First-principles data

We ran DFT (r2SCAN) on Ag2AuZn8 (C2/m) and found that its real part of the relative permittivity at 633 nm is -19 and its ε<sub>2</sub> at 633 nm is 27.